| formula | symmetry | system | method | remark | result |
|---|---|---|---|---|---|
| HfN | Fm-3m | randomly placed C atoms on N sites, 2.9 per 100 lattice sites, or 6% of the N sites | r2SCAN on PBEsol geometries | - | approximate relative contribution of hafnium to the PDOS at EF 82 %; approximate relative contribution of nitrogen to the PDOS at EF 17 %; approximate relative contribution of carbon to the PDOS at EF 1 % |
| RhAl | Pm3̄m, #221 | oxygen atoms inserted at random interstitial positions, 2.8 for every 100 atomic sites of the perfect crystal | r2SCAN on PBEsol geometries | - | approximate relative contribution of rhodium to the PDOS at EF 94 %; approximate relative contribution of aluminum to the PDOS at EF 5 %; approximate relative contribution of oxygen to the PDOS at EF 2 % |
| TiC | Fm3̄m, #225 | random distribution of Cl on the C sublattice, concentration 6% on the carbon sublattice, 2.9 per 100 sites overall | r2SCAN on PBEsol geometries | - | approximate relative contribution of titanium to the PDOS at EF 80 %; approximate relative contribution of carbon to the PDOS at EF 19 %; approximate relative contribution of chlorine to the PDOS at EF 1 % |
| RhSi | Pnma | randomly placed Si atoms on Rh sites, 12.0 per 100 lattice sites, or 24% of the Rh sites | r2SCAN on PBEsol geometries | a cell changed shape, which a film might not allow | approximate relative contribution of silicon to the PDOS at EF 27 %; approximate relative contribution of rhodium to the PDOS at EF 73 % |